formula & symmetry & case & functional & remark & surface energy per unit area [J m-2] & experiment \\
\hline
PtNiTe2 & R3m & (11-20) surface, 7.8 Å film & GGA-PBEsol & - & 0.81 & - \\
orthorhombic Ta1 Ti1(1 0 0) surface & Cmmm, No. 65 & 6.5 Å film & EAM (force field) & - & 1.93 & - \\
orthorhombic Ge1 Ir1 Nb1(0 1 0) surface & Pnma, No. 62 & 7.8 Å film & GGA-PBE & - & 2.23 & - \\
orthorhombic Pt1 Sn4(0 0 1) surface & Ccce, No. 68 & 9.6 Å film & r2SCAN meta-GGA & doubtful: it includes the strain energy of another functional's geometry & 0.66 & - \\
4H-Ag(101̄0) surface & P6₃/mmc, No. 194 & 7.4 Å film & GGA-PBEsol & - & 1.03 & Ag (Fm-3m): mean surface energy 1.14 J/m² (crystal-vapor) \\
tetragonal Al2 Fe1 Mn1 Sn2(0 0 1) surface & P4̄m2, No. 115 & 17.9 Å film & GGA-PBE & doubtful: it includes the strain energy of another functional's geometry & 0.86 & - \\
orthorhombic Cr1 N3 Ti2(0 0 1) surface & Immm, No. 71 & 4.4 Å film & r2SCAN meta-GGA & doubtful: it includes the strain energy of another functional's geometry & 3.03 & - \\
rock-salt TaC(1 1 0) surface & - & 6.3 Å film & DFT-LDA & doubtful: it includes the strain energy of another functional's geometry & 3.95 & TaC (phase not stated): mean surface energy 1.29 J/m² (1373 K) \\
yuanjiangite (AuSn) & - & (112̄0) facet, 6.5 Å film & GGA-PBE & - & 0.77 & - \\
rhombohedral Bi1 Sb1(112̄0) surface & R3m, No. 160 & 11.1 Å film & PET-MAD-S 1.6 (machine-learned potential) & - & 0.58 & - \\
orthorhombic ordered Ge₀.₅Si₀.₅O₂(1 0 0) surface & Pmn2₁, No. 31 & 7.0 Å film & GGA-PBEsol & - & 2.53 & - \\
orthorhombic Hf2 Mo1 Pb2 Zr1(0 0 1) surface & Immm, No. 71 & 22.7 Å film & r²SCAN+SOC & doubtful: it includes the strain energy of another functional's geometry & 0.60 & - \\
HfTiN & Pmn21 & (100) surface, 4.7 Å film & PET-MAD-S 1.6 (machine-learned potential) & - & 2.64 & - \\
rhombohedral ordered Cd₀.₅Mg₀.₅O(101̄0) surface & R3̄m, No. 166 & 4.5 Å film & MACE-MPA-0 (machine-learned potential) & - & 1.30 & - \\
ferruccite (NaBF4) & Cmcm & (001) surface, 13.8 Å film & SevenNet-l3i5 (machine-learned potential) & - & 0.16 & - \\
zircon-type YAsO4 & I41/amd & (110) surface, 10.0 Å film & MS2 & doubtful: it includes the strain energy of another functional's geometry & 0.91 & - \\